Simulation summary

Within MACE-MPA-0 (machine-learned potential), orthorhombic YNbN2O (No. 26) (remark: without LO-TO splitting) is found to have a maximum zone-center phonon frequency (no LO-TO splitting) of 687 cm^-1.
the tetragonal Sc2CoAl4Ge2(100) surface (No. 139) (8.0 Å film) was studied in DFT-r2SCAN, where its surface formation energy equals 1.54 J/m2.
A neutral copper vacancy (V_Cu) in hexagonal ScCuIn (No. 194) (36-atom cell) was studied in BEEF-vdW, where its mean density of states in a window of roughly ±0.4 eV centred on E_F equals 0.748 states/eV per atom.
Within B3PW91, triclinic Pb3CdSn3Te7 (No. 1) is found to have a calculated maximum gap around the Fermi energy of 1.023 eV and a calculated energy gap between occupied and unoccupied states of 1.023 eV.
Within SCAN+rVV10, monoclinic Mg4ZnCd3Te8 (No. 5) (remark: doubtful: it includes the strain energy of another functional's geometry) is found to have a formation enthalpy of -0.70 eV atom⁻¹.
Within HSE12s, hexagonal SrNi2Ge (No. 194) is found to have a mean density of states in a window of roughly ±0.4 eV centred on E_F of 0.440 states/eV per atom.
the orthorhombic Ru3Ir(100) surface (No. 59) (6.4 Å film) was studied in MS-B86bl (remark: doubtful), where its mean density of states in a window of roughly ±0.2 eV centred on E_F equals 1.226 states/eV per atom.
Within DFT-r2SCAN, oxygen on the nitrogen site (O_N) (site 1 of 6) in monoclinic ordered In0.625Al0.375N (No. 6) (1 in 16) is found to have a lattice parameter a of 5.422 Å, a unit cell dimension b of 6.738 Å, a lattice parameter c of 5.912 Å, a mean dopant-site bond length (CN = 4) of 2.170 Å and a change in average atomic volume of 0.628 %.